Task: estimate the RPBE//rev-vdW-DF2 result for SiBr/HfSi(210) (Si termination, lattice parameters b < c < a) (remark: the same calculation in rev-vdW-DF2 missed its lab check; some starts fell apart, so it may be short-lived).
Answer: formation energy relative to SiH4(g), HBr(g) and H2(g) -0.83 eV

Q: What does r²SCAN+rVV10 give for tetragonal P42/nmc Hf0.5Zr0.5O2 with Ba substituting 3.12% of the cation sites and charge-compensating vacancies on 1.56% of the O sites (epitaxially strained to the (001) plane of the polar phase at +2% biaxial strain, in its own lowest-energy orientation, single Zr16Hf15BaO63 SQS) (remark: the tetragonal cell is distorted, and is tetragonal only on average)?
A: The average Bader charge per Ba atom is 1.56 e, the average Bader charge per Hf atom is 2.72 e, the average Bader charge per Zr atom is 2.69 e and the average Bader charge per O atom is -1.36 e.

Q: What does r2SCAN give for a Ga atom (neighbours O at 1.82, 1.83, 1.83 and 1.88 Å; nearest metal Ga at 3.03 Å; 2.47 Å from the defect) at interstitial H (charge 0; as H on metal; nearest metals Zn at 1.8 Å, Zn at 1.9 Å, Ga at 2.5 Å, Ga at 3.2 Å and Zn at 3.5 Å) in a-GaZnO (Ga:Zn = 1:1) (remark: a learned potential made the glass; the structure isn't a minimum in HSE06; this method's Ga and In couplings were 30 to 70% too small in two measured radicals; the isotropic part lacks core polarization; this form is never the stable one in HSE06)?
A: The ⁶⁹Ga Fermi-contact hyperfine constant is -31.3 MHz, the gallium-69 principal hyperfine value of least magnitude is -30.7 MHz, the ⁶⁹Ga hyperfine tensor eigenvalue of second-largest magnitude is -31.3 MHz and the ⁶⁹Ga HFC tensor principal value of greatest magnitude is -31.7 MHz.

Q: What does optB86b-vdW on r²SCAN geometries give for molybdenum diffusing by the vacancy mechanism in NiAl (Pm-3m, #221) (occupying the Al lattice site, associated with a missing Al atom) (remark: the same calculation in r2SCAN missed its lab check)?
A: The extrinsic diffusion activation energy (fixed vacancy concentration) is 1.84 eV.

Q: What does r2SCAN give for TaSi2 (P6222, #180)?
A: The bulk modulus from uniform scaling of the cell at fixed fractional coordinates is 198 GPa.

Task: estimate the r2SCAN result for O at the Σ5 symmetric tilt grain boundary on the (310) plane with [001] tilt axis in fcc Ir (lowest-energy site, one solute atom per 0.94 nm²).
Answer: nearest Ir neighbour distance from the O solute 2.03 Å, Bader charge on the O solute atom -0.91 e and volume of the Voronoi polyhedron around the O solute 12.5 Å³

Q: What does RPBE on r²SCAN+rVV10 geometries give for a shorted capacitor of polar (Pca21) Hf0.5Zr0.5O2 (001) between Si-ended CoSi2(001) electrodes (8 cation planes thick, ordered alloy, fluorite-type CoSi2 strained to fit the film, abrupt single-domain model, polarization counted from cubic fluorite, with 1 O removed for each outermost cation at its top interface, at the top electrode) (remark: the same calculation in r2SCAN+rVV10 missed its lab check; the electrode is strained by up to 5.1%; includes any change in the interface's bonding)?
A: The n-type SBH difference between polarization states (away from minus toward the electrode) is 0.99 eV.

Task: estimate the LDA result for a perovskite (SrTiO3)_8 cell with 1 H inserted interstitially and In occupying 1 of the Ti positions (stress-free P1 cell, most stable ordering found, pseudocubic frame with a ≤ b ≤ c, single-domain state at 0 K, strain held fixed) (remark: the same calculation in r2SCAN+rVV10 missed its lab check; the cell is polar, so this may be a frozen ferroelectric's response; omits the quantum motion that keeps real SrTiO3 non-polar).
Answer: differential permittivity along b averaged over fields from −1 to +1 MV/cm 89.4, change in b-axis polarization from 0 to 1 MV/cm, for the stiffer sign of the field 7.51 μC cm⁻², stored energy density at 1 MV/cm along the b axis for the stiffer field polarity 3.39 J/cm³, P_ind along b at 1 MV/cm (softer field polarity) 8.15 μC cm⁻² and energy stored per unit volume in a 1 MV/cm field along the softer of the ±b directions 3.75 J/cm³

Q: What does ωB97M-V//ωB97X-D3(BJ) give for the electron-attachment-induced fragmentation of vapor-phase MoCl3Br into MoCl2Br⁻ and neutral Cl (remark: not checked against measurements)?
A: The thermodynamic threshold energy at 0 K is 0.70 eV.

Task: estimate the rev-vdW-DF2 result for scission of surface-bound CHCCHCHC into surface-bound CCHCHC and CH on Rh(111) (remark: this method missed its lab check).
Answer: activation barrier relative to the adsorbed reactant 0.83 eV

Task: estimate the ωB97M-V//ωB97X-D3(BJ) result for gaseous Cu(allyl) (name: (allyl)copper).
Answer: cation energy change on optimisation from the neutral molecule's geometry -0.49 eV and energy change on anion relaxation after vertical electron attachment (with structural rearrangement) -0.03 eV

Task: estimate the PBE0-D3(BJ)//ωB97X-D3(BJ) result for the gas-phase dissociative electron attachment e⁻ + SiEtCl2 → SiCl2 + C2H5⁻ (remark: not checked against measurements).
Answer: thermodynamic threshold energy at 0 K 2.39 eV

Q: What does r²SCAN+rVV10 give for one HF molecule in organosilicate glass (SiCOH) with CH3/Si = 1/3 (Si30C10O55H30 model) (TS geometry at one supercell's bottleneck, centred 2.55 Å from the nearest atom of the empty host, with a closest H–O contact of 2.01 Å) (remark: the glass is a bond-switching model; a lower path may be missing)?
A: The largest harmonic wavenumber of the guest species with the host immobilized is 3930 cm^-1, the 2nd highest harmonic frequency from the guest-only partial Hessian is 480 cm^-1, the guest harm. vib. freq. (3rd highest, glass fixed) is 200 cm^-1, the harmonic vibrational frequency of the guest's 4th highest mode with the glass atoms frozen is 100 cm^-1 and the harmonic vibrational frequency of the guest's 5th highest mode with the glass atoms frozen is 50 cm^-1.

Q: What does r²SCAN+rVV10//rev-vdW-DF2 give for Cp/NiSi(111) (Ni/Si-terminated) (slab area 1.54 × 10⁻¹⁴ cm² per cell) (remark: not checked against measurements; the surface itself rearranges; lies above a mixture of thinner and denser layers in rev-vdW-DF2)?
A: The adsorbate formation energy averaged over the layer, 3.2 nm⁻², with chemical potentials set by CH4(g) and H2(g) is 5.39 eV.

Q: What does harmonic transition-state theory on optB88-vdW//rev-vdW-DF2 give for *CH2CHCHCH2 + *O → *CH2CHCHCH + *OH on Ru(10-11) (remark: the same calculation in rev-vdW-DF2 missed its lab check on barriers)?
A: The log10 of the forward rate coefficient in s⁻¹ per surface site at 200 °C, for unit coverages of the reactants is 0.4, the log10 of the forward rate coefficient in s⁻¹ per surface site at 300 °C, for unit coverages of the reactants is 2.7, the log10 of the forward rate coefficient in s⁻¹ per surface site at 400 °C, for unit coverages of the reactants is 4.3 and the log₁₀(k_−1/s⁻¹), reverse step, per site with θ = 1 for each reacting adsorbate, T = 300 °C is 4.7.

Q: What does ωB97M-V//ωB97X-D3(BJ) give for the gas-phase dissociation BMe2(O2CH)⁻ → BMe(O2CH) + CH3⁻ (remark: not checked against measurements; the ion is at best metastable)?
A: The 0 K dissociation energy is 3.21 eV.

Task: estimate the rev-vdW-DF2 result for one yttrium atom on free-standing monolayer 1H-TaS2 with one tantalum vacancy (landing site, 47 atoms in the sheet supercell).
Answer: electron work function at the surface on the atom's side 4.88 eV

Task: estimate the r²SCAN with a full core hole result for an O atom (neighbours Ga at 1.88 Å (which has 4 O), In at 2.10 Å (4 O), In at 2.12 Å (5 O); 2.56 Å from the defect) at an O vacancy (charge +2; the missing O was bonded to 3 In; nearest metals In at 2.6 Å, In at 2.6 Å, In at 2.7 Å, In at 3.1 Å and In at 3.5 Å) in amorphous In-Ga-Zn-O (In:Ga:Zn = 3:1:1) (smeared by 1 eV, energy axis anchored to the peak position measured for ZnO) (remark: such values missed their lab check; a learned potential made the glass).
Answer: X-ray absorption onset E_onset at the O K edge (0.25 Mb criterion) 531.71 eV, centre of gravity of the oxygen K-edge X-ray absorption spectrum over 528–548 eV 538.28 eV, location of the 1st of 4 maxima in the O K-edge absorption cross-section 533.1 eV, position of the 2nd of 4 oxygen K-edge absorption peaks 539.9 eV, energy of the 3rd of 4 absorption maxima at the oxygen K edge 542.1 eV and photon energy of the 4th of 4 absorption maxima at the oxygen K edge 545.3 eV

Task: estimate the r²SCAN ΔSCF on r²SCAN+rVV10 geometries result for a Cl atom (in Cl3Ge; bonded to Ge, and to Si of the surface) of reacted GeCl4 (split into Cl3Ge (on Co and Si) and Cl (on Co and Si)) on Si-terminated bare CoSi2(111) surface (outermost trilayer Si-Co-Si) (coverage 0.91 × 10¹⁴ cm⁻²) (remark: not checked against measurements; other products may be lower).
Answer: Cl 2p3/2 XPS chemical shift referenced to Cl bonded to Ge in the free GeCl4 molecule after addition of the adsorbate-free surface's work function -2.73 eV, initial-state part of BE(Cl 2p3/2) + Φ(adsorbate-free surface) − BE(2p3/2 of Ge-bonded Cl in GeCl4 gas) 0.11 eV and final-state contribution to the Cl 2p3/2 core-level shift relative to Cl bonded to Ge in gas-phase GeCl4, with the work function of the adsorbate-free surface added -2.84 eV

Task: estimate the HSE06 result for a Zn_Si center in Si2ON2 (Cmc21, #36).
Answer: nearest-neighbor Zn-O distance (charge state -1) 1.85 Å, distance of the Zn atom from the lattice site, charge -1 0.19 Å, nearest-neighbor Zn-O distance (charge state -2) 1.88 Å and distance of the Zn atom from the lattice site, charge -2 0.10 Å

Q: What does LAK on r²SCAN geometries give for an In atom (bonded to 6 O at 2.08 to 2.55 Å) in a-InGaZnO4 at a low density of 5.53 g/cm³ (sample 1, generated by quenching, no defect introduced) (remark: such values missed their lab check, which had only other elements; a learned potential made the glass)?
A: The QCC C_Q for In-115 is -219 MHz.

Task: estimate the r²SCAN-D4//ωB97X-D3(BJ) result for gaseous SiH (name: silylidyne radical) (remark: not checked against measurements).
Answer: IP_vert 8.20 eV, electron affinity at the fixed neutral geometry 1.45 eV and VDE (anion) 1.45 eV

Task: estimate the r²SCAN on r²SCAN+rVV10 geometries result for one CH4 molecule in BPSG dielectric containing three boron and two phosphorus atoms per 14 silicon atoms (represented by Si28B6P4O75) (most favorable site in one cell, center to nearest glass atom 2.91 Å before insertion, shortest contact after insertion 2.40 Å for H–O) (remark: not checked against measurements; the glass is a bond-switching model).
Answer: incorporation energy E_inc (free-gas reference, negative means bound) -0.04 eV

Task: estimate the RPBE on r²SCAN+rVV10 geometries result for one Cr atom on a substrate-free 1T-TiS2 single layer with an isolated S vacancy in the upper atomic plane of S (remark: the same calculation in r2SCAN+rVV10 missed its lab check; a site away from the opening is lower).
Answer: adsorption energy at the most stable site, relative to the isolated atom (positive = bound) 2.56 eV and energy relative to an adatom on the pristine sheet at its deepest site 0.33 eV